MACE-MPA-0 (machine-learned potential) run on Cu3Co3Mg2C2 (No. 115) finished: atomic volume = 11.2 Å³/atom
r²SCAN run on NbYO2Se2 (No. 115), in the unit cell of YNbO2S2 finished: computed lowest direct bandgap = 0.220 eV
PET-OMAD-S (machine-learned potential) run on In2CdMg2SiO8 (No. 8), biaxially strained by -1.6% in the (001) plane finished: atomic volume = 11.8 Å³/atom
GGA-PBEsol run on NaMgNdHg (F-43m), +2% uniaxial strain along [001] (remark: not the ground state) finished: magnetic moment = 1.03 Bohr magnetons per atom
PET-MAD-S 1.6 (machine-learned potential) run on Ti2WHfSi4 (No. 6), uniaxially strained by +1.6% along [100] finished: E(ε) − E(0) = 3.089 meV/atom, applied uniaxial stress (σ > 0 for tension) = 4.070 GPa
HSE06@PBE run on wurtzite zinc selenide, uniaxially strained by +0.8% along [0001] finished: computed lowest direct bandgap = 2.104 eV [expt.: unstrained ZnSe (wurtzite, P63mc): band gap 2.8 eV (0 K, direct)]
GGA-PBEsol run on NaLi2Sb (No. 225), in the unit cell of Li2NaBi finished: lowest q = 0 optical phonon frequency ν_opt (minus sign if imaginary) = 124.6 cm⁻¹
EAM (force field) run on Co6MoAl (No. 187), biaxially strained by +1.6% in the (11-20) plane finished: E(ε) − E(0) = 3.704 meV/atom, mean biaxial stress (tension positive) = 3.164 GPa